Formula; Case; Theory; Ti-F distance at the transition state (a bond that the reaction forms) [Å]; Scissile F–H bond length in the transition structure [angstrom]; ν_imag(TS) (lower bound) [cm^-1]
fluorinated anatase TiO2(101), with 5.2 terminal F and 5.2 bridging F per nm²; etch step *TiF2 + HF(g) → *TiF2-F + H (on 1 F) (HF splitting its H-F bond), periodic slab with a lateral area of 1.16 nm²; r2SCAN+rVV10; 2.05; 1.13; 320